Crystal & Symmetry & Method & Remark & Result \\
\hline
magnesium vanadium oxide (MgVO$_{3}$) & Pnma & r2SCAN+U & - & electron effective mass 1.20 mₑ \\
zirconium nickel antimonide (Zr$_{2}$NiSb$_{2}$) & P6$_{3}$/mmc & r2SCAN & - & calculated density 7.76 g/cc \\
gold indium antimonide (Au$_{2}$InSb) & Pm & r2SCAN & - & color coordinate L* 90; a* 1; b* value 0.00; C* (CIELAB color) 2 \\
Er2Mg3Ru & P4/mmm & r2SCAN & - & first-neighbor distance r(Er–Ru) 2.88 Å; shortest Mg–Mg distance 3.10 Å \\
CsAu2PS4 & I222 & r2SCAN+rVV10 & - & E_above_hull 41 meV atom⁻¹; E$_{coh}$ 3.56 eV per atom; calculated density 5.32 g/cc; formation energy per atom including spin-orbit coupling -0.516 eV per atom \\
C$_{8}$H$_{8}$N$_{2}$O$_{2}$S$_{4}$Zn & P$\bar{1}$ & r2SCAN+rVV10 & - & first-order pressure coefficient of the electronic gap -72.3 meV/GPa; theoretical dE_g/d ln V 0.84 eV; bulk modulus 11.7 GPa \\
CsRbCu2ZrSe4 & P2 & r2SCAN+rVV10 & - & a-axis electron effective mass 0.46 mₑ; effective mass of electrons along the crystallographic b axis 0.61 mₑ; conduction-band effective mass normal to the (001) plane 1.4 mₑ \\
strontium zinc silicide (SrZn$_{4}$Si$_{2}$) & Cmmm & r2SCAN & - & E$_{f}$ -0.20 eV per atom \\
francium sodium plutonium chloride (Fr$_{2}$NaPuCl$_{6}$) & Fm$\bar{3}$m & r2SCAN+U & - & opposite-spin valence band edge below the VBM 1.84 eV; opposite-spin conduction band edge above the CBM 1.68 eV \\
Cu3ZnF8 & Cm & r2SCAN+U & - & volume per atom 13.3 Å³/atom \\
SrAu5 & F-43m & r2SCAN & - & unscreened Drude plasma frequency ħω_p 4.33 eV; −ε$_{1}$/ε$_{2}$ at 633 nm 0.41; percentage of solar radiation absorbed by an opaque slab 40 %; visible light transmittance of a 10 nm film 28 %; average imaginary part of the interband relative permittivity (800–2500 nm) 29 \\
GaNaSiO$_{4}$ & P6$_{3}$ & r2SCAN & - & mean Bader effective charge Q$_{B}$ of Na 0.90 e; mean Bader effective charge Q$_{B}$ of Ga 1.99 e; mean Bader effective charge Q$_{B}$ of Si 3.32 e; mean Bader effective charge Q$_{B}$ of O -1.55 e \\
La-Pd-Au compound LaPd$_{4}$Au & Cmmm & r2SCAN & - & volume-normalised absorption cross-section of a small spherical particle in water over 400–700 nm 16 μm²/μm³; volume-normalised absorption cross-section of a small spherical particle in water over 700–1350 nm 4.2 μm²/μm³ \\
lanthanum iridium gallium silicide (La$_{2}$Ir$_{3}$GaSi$_{4}$) & P$\bar{4}$m2 & r2SCAN & metallic, and in good metals electrons carry most of the heat & ratio of bulk modulus to shear modulus 3.67; longitudinal speed of sound 4.64 km/s; transverse sound velocity 2.08 km/s; Debye velocity 2.34 km/s; T$_{Debye}$ 266 K; minimum lattice thermal conductivity κ$_{min}$ 0.71 W m-1 K-1 \\
Ti$_{2}$SrSb$_{2}$O & P4/mmm & r2SCAN & - & net spin moment 0.00 μ_B/atom \\
La-Zn compound La$_{3}$Zn & Immm & r2SCAN & - & first-neighbor distance r(La–Zn) 3.17 Å \\
Li-Yb-Bi compound LiYbBi & Pnma & r2SCAN+rVV10 & - & DOS at E$_{F}$ 0.22 per eV per atom \\
K$_{3}$TiO$_{3}$NH$_{2}$ & P$\bar{1}$ & r2SCAN & - & occupation n_3p per K atom 6.0; barycentre of the filled part of the K 3p band referenced to the valence band edge E$_{v}$ -12.04 eV; occupation n_3d per Ti atom 2.2; barycentre of the filled part of the Ti 3d band referenced to the valence band edge E$_{v}$ -1.58 eV; occupation n_2p per O atom 5.1; barycentre of the filled part of the O 2p band referenced to the valence band edge E$_{v}$ -1.03 eV \\
MgFeVP$_{4}$O$_{14}$ & P1 & r2SCAN+U & - & ratio of bulk modulus to shear modulus 1.51; longitudinal speed of sound 6.21 km/s; transverse sound velocity 3.68 km/s; Debye velocity 4.08 km/s; T$_{Debye}$ 527 K; minimum lattice thermal conductivity κ$_{min}$ 1.4 W m-1 K-1 \\
RbTl3Np2Se6 & C2/m & r2SCAN+rVV10 & - & first-neighbor distance r(Np–Se) 2.65 Å; first-neighbor distance r(Tl–Se) 3.08 Å; first-neighbor distance r(Rb–Se) 3.28 Å \\
cesium gallium chromium fluoride (Cs$_{2}$GaCrF$_{6}$) & Fm$\bar{3}$m & HSE06 & - & magnitude of the largest Cr magnetic moment within atomic spheres 2.45 μ_B \\
potassium silver fluoride (K$_{2}$AgF$_{3}$) & Immm & HSE06 & - & theoretical minimum direct band gap 4.27 eV; theoretical band gap in the presence of spin-orbit coupling 4.10 eV \\
sainfeldite (Ca$_{5}$(HAsO$_{4}$)$_{2}$(AsO$_{4}$)$_{2}$·4H$_{2}$O) & - & r2SCAN & - & average Bader volume of Ca 12.1 Å3; average Bader volume of H 1.8 Å3; average Bader volume of As 8.0 Å3; average Bader volume of O 17.5 Å3 \\
Rb3Pb2Br2Cl5 & I4/mmm & r2SCAN+rVV10 & - & E$_{f}$ -1.73 eV per atom \\
yttrium zinc sulfide (Y$_{6}$Zn$_{2}$S$_{3}$) & C2/m & r2SCAN & - & DOS at E$_{F}$ 0.61 per eV per atom \\
sodium plutonium zirconium sulfide (Na$_{4}$Pu$_{3}$ZrS$_{8}$) & R$\bar{3}$m & r2SCAN & - & first-neighbor distance r(Zr–S) 2.63 Å; first-neighbor distance r(Pu–S) 2.79 Å; first-neighbor distance r(Na–S) 2.89 Å \\
CrGeSe$_{3}$ & R$\bar{3}$ & r2SCAN+rVV10 & - & electron effective mass 0.56 mₑ \\
potassium zinc manganese fluoride (K$_{3}$ZnMn$_{2}$F$_{9}$) & P$\bar{3}$m1 & r2SCAN+U & - & m$_{h}$* (ab plane) 16 mₑ \\
Ca-Y-Ag compound CaY$_{2}$Ag$_{3}$ & P$\bar{3}$m1 & r2SCAN & - & reflectance dip wavelength 600 nm; reflectance at the dip 36 % \\
Hf-V-Co compound HfVCo & Amm2 & r2SCAN & - & first-neighbor distance r(V–Co) 2.40 Å; first-neighbor distance r(Hf–Co) 2.81 Å; shortest Hf–Hf distance 2.86 Å \\
Ag4Au4In & I4/mmm & r2SCAN & - & volume per atom 17.8 Å³/atom \\
Sc-Ag-In compound Sc$_{12}$AgIn$_{3}$ & P4/mmm & r2SCAN & - & E$_{f}$ -0.28 eV per atom \\